(001) ZnSn<sub>4</sub> surface [#68], 9.8 Å film by r2SCAN → calculated band gap 0.00 eV
SrZnO<sub>2</sub> [#152] by HSE06 → formation energy -2.14 eV/atom